Calculations on Ga at the coincidence boundary between Cu (111) and Ru (0001) (substituting on the most open Cu site, one solute atom per 0.72 nm², matched at 13:12 surface cells, rotated by 16.1°, Ru strained by -2.7% and -2.7%) with r2SCAN (remark: not checked against measurements; an idealized interface, with no sites tried inside the Ru) yield a segregation energy relative to a substitutional site in bulk Cu (negative = favorable segregation) of -0.21 eV.
Calculations on sulfur at the coincidence-lattice interface of copper (111) with the nitrogen-terminated (111) face of TiN (substitutional on Cu (1.4 Å from the interface plane, one solute per 0.66 nm²), 4:3 commensurate cells, misorientation 30°, TiN strains -2.4% and -2.4%) with r2SCAN (remark: not checked against measurements; an idealized interface, with no sites tried inside the TiN) yield a segregation energy relative to a substitutional site in bulk Cu (negative = favorable segregation) of -0.05 eV.
Calculations on titanium at the coincidence-lattice interface of copper (111) with the oxygen-terminated (0001) face of α-quartz SiO2 (interfacial solute density of one atom per 0.66 nm², 4:1 surface cells in coincidence at 0°, SiO2 side strained by 2.8% and 2.8%) with RPBE (remark: not checked against measurements; an idealized interface, with no sites tried inside the SiO2) yield a solute binding energy at the most stable site relative to a substitutional site in bulk Cu, negative if bound of -3.04 eV.
Calculations on a solute Ru atom at the [1-10] symmetric tilt CSL boundary Σ27(115) in fcc Cu (solute replacing Cu at 2.0 Å from the GB plane, coverage of 1 atom per 1.00 nm²) with r2SCAN (remark: this method missed its lab check) yield a segregation energy relative to a substitutional site in bulk Cu (negative = favorable segregation) of 0.00 eV.
With PBEsol, we obtain for interfacial Al at coincident Cu(111)/3C-SiC(-1-1-1) (C-terminated) (interfacial solute density of one atom per 0.72 nm², 13:9 surface cells in coincidence at 13.9°, SiC side strained by -1.4% and -1.4%) (remark: not checked against measurements; an idealized interface, with no sites tried inside the SiC) a solute binding energy at the most stable site relative to a substitutional site in bulk Cu, negative if bound of -0.33 eV.
With r2SCAN, we obtain for Bi at the coincidence interface of Cu(111) with β-Si3N4(0001) (substituting on the most compressed Cu site, one solute atom per 0.50 nm², matched at 9:1 surface cells, rotated by 0°, Si3N4 strained by -0.3% and -0.3%) (remark: not checked against measurements; an idealized interface, with no sites tried inside the Si3N4) a segregation energy relative to a substitutional site in bulk Cu (negative = favorable segregation) of 0.06 eV.
With r2SCAN, we obtain for Co segregant at the N-terminated Cu(111)/WC-type TaN(0001) coincidence interface (interfacial solute density of one atom per 0.66 nm², 4:3 surface cells in coincidence at 30°, TaN side strained by -0.6% and -0.6%) (remark: not checked against measurements; an idealized interface, with no sites tried inside the TaN) a solute binding energy at the most stable site relative to a substitutional site in bulk Cu, negative if bound of -0.39 eV.
With r2SCAN, we obtain for Al segregated to the coincidence interface between Cu(111) and N-terminated wurtzite AlN(000-1) (substitution at the most open Cu site, coverage one solute per 0.72 nm², 13 and 9 surface cells matched, relative rotation 13.9°, AlN strained -2.2% and -2.2%) (remark: not checked against measurements; an idealized interface, with no sites tried inside the AlN) a segregation energy relative to a substitutional site in bulk Cu (negative = favorable segregation) of -0.87 eV.